Simulation summary

formula; symmetry; case; theory; remark; result
surface-fluorinated (1̄11)-oriented monoclinic HfO₂ (fluorine areal density 18.3 nm⁻²); -; "surface Hf atom (bonded to 3 O and 4 F, and to F of the adsorbate; 2.2 Å below the adsorbate-free surface's top heavy atom) beside intact adsorbed SiF4, adsorbate coverage of 0.76 per nm²"; r2SCAN ΔSCF on r2SCAN+rVV10 geometries; "its lab check passed, but had no case like this; the surface is metastable, as it has a lower form; less sure for a transition metal in a compound"; "ΔEB(Hf 4f7/2) relative to the substrate line 1.10 eV; initial-state contribution to the Hf 4f7/2 core-level shift relative to the substrate peak 0.80 eV; core-hole screening contribution to the Hf 4f7/2 BE shift relative to the substrate signal 0.30 eV"
2H-aluminum nitride; -; defect pair of the aluminum vacancy and an yttrium-for-aluminum substitution (V(Al)–Y(Al)), charge 0, spin 3/2, about Cs symmetry, nucleus: Al with 4 N at 1.87 to 1.88 Å, 1.88 Å from the atom with the most spin, mean of 2 alike; r2SCAN on HSE06 geometries; the sign means little, as η is near 1; aluminum-27 nuclear quadrupole coupling eQV_zz/h 2.60 MHz
rhombohedral LAO; -; strontium-for-lanthanum substitution (Sr(La)), ground-state configuration in each charge state; DD-r2SCAN; "rough, as the host's stress is far from linear; not checked against measurements"; "ΔV_rel (q = +1, EF = EV) 1.7 Å3; Ω_rel for q = +1 with EF at the conduction-band minimum 0.3 Å3"
sinoite (disilicon dinitride oxide); -; defect pair of an oxygen-on-nitrogen antisite and a carbon-for-nitrogen substitution (O(N)–C(N)), charge +1, spin 1/2, about C1 symmetry, nucleus: Si with 1 O at 1.62 Å, 2 N at 1.71 to 1.73 Å and 1 C at 1.82 Å, 1.82 Å from the atom with the most spin; PBEsol on HSE06 geometries; the isotropic part lacks core polarization; "isotropic ²⁹Si hyperfine parameter A_iso 29.5 MHz; ²⁹Si anisotropic HFCC A_aniso (A∥ = A_iso + 2A_aniso) -0.82 MHz"
metal-ferroelectric-metal stack of (111)-oriented Pca2_1 Hf₀.₅Zr₀.₅O₂ and Rh(111) electrodes at zero bias; -; 6 cation planes thick, ordered alloy, fcc Rh strained to fit the film, abrupt single-domain model, polarization counted from cubic fluorite, with 1/2 F added for each outermost cation at its top interface, polarized toward the top interface; RPBE on r2SCAN+rVV10 geometries; "the same calculation in HSE06 missed its lab check; rough, as the potential in the film isn't linear; the film became distorted at an interface"; "EC − EF at the interface that the polarisation points away from 2.02 eV; electron barrier height for polarization directed toward the interface 2.26 eV; depth of the valence-band maximum below the electrode Fermi level (P away from the interface) 2.20 eV; p-type Schottky barrier with polarisation pointing towards the interface 1.96 eV"
carbon substituted for silicon near the interface of SiO₂ with the (11̄00) face of 4H-SiC; -; a-SiO₂ side, 0.3 Å from interface 1, local coordination 1 C + 3 O; HISS; "one site in one model; includes a wider rearrangement of the stack; involves a charge that breaks a bond of the interface's own; the same calculation in HSE06 missed its lab check"; trap energy ET − EV for the 0/-2 transition, with EV of 4H-SiC 3.31 eV
hexagonal lanthana; -; calcium interstitial migration, path: the lowest for long-range travel within one plane, charge +2; DFT (PBEsol); not checked against measurements; "migration energy 1.68 eV; pressure derivative of the migration barrier, dE_m/dP 20.7 Å3; ∂Em/∂ε_biax in the (001) plane, tensile strain positive 289 meV/%; lowest (signed) strain coefficient of the migration energy among orientations, under uniaxial tension along [100] 27 meV/%; maximum strain derivative of the migration barrier over orientations, uniaxial stress along [100] (tensile strain positive) 79 meV/%"
HfZrO4; Pc; Fe on Hf's site, net spin 4 μB at charge +2 and 5 μB at charge +1, in a metastable form at charge +1; HISS; "the same atoms are lower as another defect; the host itself traps this carrier about as well; this method missed its lab check"; "trap level Et − Ev (2+/+) 0.56 eV; trap depth Ec − Et (2+/+) 5.94 eV"